DFT results

formula	space group	case	method	remark	result
SrCsSb	P4/nmm	-	TASK	-	CBM effective mass 0.76 mₑ
VGeSb	I4mm	-	LDA	-	near-Fermi-level density of states (DOS, window half-width ≈ 0.2 eV) 0.582 states/eV per atom; Fermi velocity averaged over the Fermi surface 3.588 10⁵ m/s
calcium stannate (CaSnO<sub>3</sub>)	Cmcm	+2% uniaxial strain parallel to [100]	PBEsol	-	E(ε) − E(0) 4.725 meV per atom; uniaxial stress (+ tensile, − compressive) 6.162 GPa
V2Pd5Pt	I4/mmm	-	r2SCAN	not the ground state	ρ<sub>calc</sub> 11.78 g/cm3; avg. NN distance r<sub>NN</sub> 2.736 Å; cell length a 5.471 Å; cell parameter along the c axis 7.805 Å; avg. NN distance at the Pt site (12 neighbors) 2.744 Å
In<sub>2</sub>ScYN<sub>4</sub>	C2/m	(001) plane strained biaxially by +1.2%	r2SCAN+rVV10	-	E(ε) − E(0) 3.620 meV per atom; direction-averaged in-plane stress σ<sub>ip</sub> (positive for tension) 3.710 GPa
Sn<sub>8</sub>AgIn	C222	-	PBEsol	-	enthalpy of formation 0.02 eV/atom
Sc<sub>2</sub>Sr<sub>3</sub>O<sub>5</sub>S	P4/mmm	-	r2SCAN	-	mean atomic volume 16.2 A^3/atom
CsScW2O8	P-3m1	-	HSE06	-	mean atomic volume 20.7 A^3/atom
Al<sub>2</sub>Nb	Cmmm	-	PBEsol	without LO-TO splitting	maximum zone-center phonon frequency (no LO-TO splitting) 382 1/cm
SnLaMg	P6<sub>3</sub>/mmc	-	SevenNet-0 (machine-learned potential)	-	stiffness matrix element C44 17.91 GPa; Poisson's ratio (Voigt–Reuss–Hill average) 0.344; longitudinal wave speed c<sub>L</sub> in a polycrystal 3.506 km/s; transverse elastic wave velocity in the polycrystal 1.709 km/s; elastic-constant Debye temperature T<sub>D</sub> 186.8 K
tetracyanoethylene (C<sub>6</sub>N<sub>4</sub>)	P2<sub>1</sub>/c	at a pressure of 1 GPa	PET-OMat-S+D3(BJ) (machine-learned potential)	without LO-TO splitting	maximum zone-center phonon frequency (no LO-TO splitting) 2286 1/cm
Cu<sub>8</sub>PtNi	P4/m	-	BEEF-vdW	-	calculated energy gap 0.00 eV
PdPtSb	F-43m	-	rSCAN	-	mean atomic volume 19.9 A^3/atom
SbNO	Cc	-	PBEsol	-	relative permittivity ε<sub>r</sub> (electronic contribution, averaged over directions) 4.372; directionally averaged long-wavelength refractive index 2.091
SnCl<sub>3</sub>Br	Pmn2<sub>1</sub>	-	HSE06+D3(BJ)	-	lowest optical phonon frequency at Γ (imaginary shown as negative) 28.14 1/cm
Cu<sub>4</sub>V	C2/m	-	PBEsol	not the ground state	net magnetic moment μ 0.00 μB/atom
GaBAs2	P-4m2	at 12 GPa	r2SCAN	-	calculated E<sub>g</sub>^dir 0.757 eV
CdTi<sub>2</sub>	I4/mmm	-	HISS	-	lowest optical phonon frequency at Γ (imaginary shown as negative) 105.3 1/cm
Zn<sub>5</sub>MgTeSSe<sub>4</sub>	Cm	-	MVS	-	calculated energy gap 2.12 eV
V<sub>3</sub>S<sub>2</sub>	I4/mmm	-	r2SCAN+D3(BJ)	-	enthalpy of formation -0.88 eV/atom
InLa<sub>3</sub>S	Pm-3m	-	HSE06	-	Poisson's ratio (Voigt–Reuss–Hill average) 0.268; longitudinal wave speed c<sub>L</sub> in a polycrystal 4.140 km/s; transverse elastic wave velocity in the polycrystal 2.331 km/s; elastic-constant Debye temperature T<sub>D</sub> 240.1 K
SnSr<sub>2</sub>BaC	P4/mmm	-	MACE-MPA-0 (machine-learned potential)	doubtful: it relaxed to a cell whose proportions differ from the given one's by over 8%	stiffness matrix element C44 12.93 GPa; Poisson's ratio (Voigt–Reuss–Hill average) 0.223; longitudinal wave speed c<sub>L</sub> in a polycrystal 3.283 km/s; transverse elastic wave velocity in the polycrystal 1.960 km/s; elastic-constant Debye temperature T<sub>D</sub> 200.2 K
TaPt2Ag	P4/mmm	-	mBEEF	-	near-Fermi-level density of states (DOS, window half-width ≈ 0.2 eV) 0.579 states/eV per atom; Fermi velocity averaged over the Fermi surface 4.442 10⁵ m/s
Al6PSb5	P3m1	-	r2SCAN	-	lowest optical phonon frequency at Γ (imaginary shown as negative) 34.99 1/cm; κ<sub>l</sub>,avg (300 K) 25.48 W/mK; lattice contribution to the thermal conductivity normal to the c axis at room temperature 29.31 W/mK; isotopically pure lattice thermal conductivity κ<sub>pure</sub> at room temperature, averaged over x, y and z 26.07 W/mK